DFT results

| Crystal | Space group | Case | Functional | Remark | Result |
|---|---|---|---|---|---|
| Pt1 S4 Ti1 | P-3m1, trigonal | neutral Pt self-interstitial, supercell of 24 atoms | GFN1-xTB (tight binding) | doubtful: it relaxed to a cell whose proportions differ from the given one's by over 8% | density of states within about 0.4 eV of the Fermi energy 1.025 states/eV per atom |
| As1 Co2 P1 Sr1 | I4mm, tetragonal | Ir substituting for Co, substituted fraction x = 1/10 | r2SCAN meta-GGA | - | density of states within about 0.4 eV of the Fermi energy 0.513 states/eV per atom; spin polarization P close to the Fermi level 21.46 %; net spin magnetic moment per cell 5.627 Bohr magnetons; highest spin moment of any atom 0.665 Bohr magnetons |
| Ti2Co2Cu2GaAl | P-4m2 | - | r2SCAN+SOC | - | density of states within about 0.4 eV of the Fermi energy 0.736 states/eV per atom |
| auricupride (AuCu<sub>3</sub>) | - | W substituting for Cu, substituted fraction x = 1/24 | MS1 | - | density of states within about 0.4 eV of the Fermi energy 0.400 states/eV per atom |
| Ag5 O6 Pb2 | P-31m, trigonal | - | r2SCAN meta-GGA | - | density of states within about 0.4 eV of the Fermi energy 0.098 states/eV per atom |
| Pd1 Rh2 Ti1 | P4/mmm, tetragonal | - | HSE06 hybrid DFT | - | density of states within about 0.4 eV of the Fermi energy 0.588 states/eV per atom |
| WPt9Cu2 | P4/mmm | neutral Cu-on-Pt antisite (site 3 of 4), 48-atom cell | r2SCAN meta-GGA | - | density of states within about 0.4 eV of the Fermi energy 0.846 states/eV per atom |
| Hf3 N6 Ti1 Zr2 | P-3m1, trigonal | B substituting for N (site 3 of 3), substituted fraction x = 1/24 | r2SCAN meta-GGA | - | density of states within about 0.4 eV of the Fermi energy 0.314 states/eV per atom |